First-principles data

| formula | space group | system | functional | remark | result |
|---|---|---|---|---|---|
| C18H12N2O2 | C2 | - | rVV10 | - | formation energy per atom -0.07 eV atom⁻¹ |
| C6H9N3S2 | P21 | (001)-plane biaxial strain: +2.4% | r²SCAN-L | - | effective mass of electrons 3.15 m0 |
| Ba2Co2Rh2As3P | C2 | at 4.5 GPa | DFT-PBEsol | - | V/N 18.7 Å3/atom |
| FeCoNi2 | I4/mmm | -1.2% biaxial strain in the (001) plane | PET-OMat-S (machine-learned potential) | - | strain-induced change in total energy 3.007 meV per atom; avg. in-plane stress (+ = tension) -3.799 GPa |
| K2GeBr6 | I4/m | - | SevenNet-l3i5 (machine-learned potential) | without LO-TO splitting | highest Γ-point phonon frequency 216 cm^-1 |
| LuTa3O9 | Pnma | - | DFT-PBEsol | - | V/N 11.4 Å3/atom |
| Pt4In3Sn | Fmmm | on the lattice of Pt4In3Ga | DFT (r2SCAN) | - | density of states N(E) averaged over approximately EF ± 0.2 eV 0.310 states/eV per atom; GH 24.87 GPa; Hill-averaged Young's modulus 71.61 GPa; ν (Hill average) 0.440; isotropic aggregate VP 3.908 km s⁻¹; S-wave velocity of the polycrystalline material 1.281 km s⁻¹ |
| NiAs-type NbS | P63/mmc | - | r²SCAN+SOC | - | density of states N(E) averaged over approximately EF ± 0.2 eV 0.661 states/eV per atom |
| Ga4Al3N4As3 | R3m | - | DFT (r2SCAN) | - | V/N 15.7 Å3/atom |
| MnFe2MgN | P4/mmm | - | WC | - | calculated band gap 0.00 eV |
| ordered MnAl0.5Ga0.5 | P4/mmm | at the lattice parameters of Mn2CuGa | DFT (LDA) | - | orbital moment of the most magnetic element 0.031 μ_B |
| Cs2TaBr6 | Fm-3m | - | LAK | - | density of states N(E) averaged over approximately EF ± 0.2 eV 1.161 states/eV per atom |
| InSb3S3Te3 | Pm | - | r²SCAN+D3(BJ) | doubtful: the gap is so narrow that the bands may be inverted | orientationally averaged effective hole mass (harmonic average) 0.200 m0 |
| Al5SeS4 | Immm | - | DFT-PBEsol | - | V/N 17.4 Å3/atom |
| Fe2Co7Pd3 | Cm | - | SevenNet-0 (machine-learned potential) | doubtful: it relaxed to a cell whose proportions differ from the given one's by over 8% | V/N 12.3 Å3/atom |
| Ti2Nb2WRu3 | I4mm | - | DFT (r2SCAN) | - | density of states N(E) averaged over approximately EF ± 0.4 eV 0.528 states/eV per atom; E − E(P4mm order, 17% unlike pairs) -20.15 meV per atom |